tetragonal Ta₂Nb₅ (space group I4/mmm, No. 139), -2% (001) biaxial strain / r2SCAN meta-GGA / average DOS within approximately ±0.2 eV of the Fermi level: 1.378 states/eV per atom / ΔE vs. the undeformed cell: 12.24 meV per atom / average in-plane stress (tensile positive): -5.293 GPa
monoclinic Hf₂ZrTiN₄ (space group C2/m, No. 12) / r2SCAN meta-GGA / average DOS within approximately ±0.2 eV of the Fermi level: 0.356 states/eV per atom
CoNiCu3 (space group Imm2) / SOGGA / average DOS within approximately ±0.2 eV of the Fermi level: 1.020 states/eV per atom / spin polarisation near the Fermi level: -61.55 % / maximum local spin moment: 1.622 μ_B
Nb4TaC5 (space group I4/m) / HSE06 hybrid DFT / average DOS within approximately ±0.2 eV of the Fermi level: 0.298 states/eV per atom
RhCo5 (space group P-62m) / HSE06 hybrid DFT / average DOS within approximately ±0.2 eV of the Fermi level: 0.285 states/eV per atom / spin polarisation near the Fermi level: -14.77 % / maximum local spin moment: 2.166 μ_B
Ca2Ir4ZnSi3 (space group P-4m2) / N12-SX / average DOS within approximately ±0.2 eV of the Fermi level: 0.232 states/eV per atom
trigonal In₃AlN₃P (space group P3m1, No. 156) / r2SCAN meta-GGA / average DOS within approximately ±0.2 eV of the Fermi level: 0.076 states/eV per atom
tetragonal SrAgAl₃Ga₃ (space group P4mm, No. 99), -1% (100) biaxial strain / DFT (PBEsol) (remark: doubtful) / average DOS within approximately ±0.2 eV of the Fermi level: 0.246 states/eV per atom
tetragonal Fe₆CoPt₂Ni (space group P4mm, No. 99) / r2SCAN meta-GGA / average DOS within approximately ±0.2 eV of the Fermi level: 0.625 states/eV per atom / spin polarisation near the Fermi level: -59.12 % / maximum local spin moment: 3.282 μ_B
tetragonal FePt₂Zn (space group P4/mmm, No. 123), +1.2% (001) biaxial strain / r2SCAN meta-GGA / average DOS within approximately ±0.2 eV of the Fermi level: 0.414 states/eV per atom / mean carrier speed at the Fermi energy: 5.975 10⁵ m/s / spin polarisation near the Fermi level: -52.59 % / maximum local spin moment: 3.297 μ_B / ΔE vs. the undeformed cell: 3.036 meV per atom / average in-plane stress (tensile positive): 2.921 GPa
monoclinic Au₅Ge (space group C2/m, No. 12), fixed Pt₅Ge cell / r2SCAN meta-GGA / average DOS within approximately ±0.2 eV of the Fermi level: 0.320 states/eV per atom
cubic Nb₆GaPb (space group Pm3̄, No. 200) / AM05 / average DOS within approximately ±0.2 eV of the Fermi level: 1.499 states/eV per atom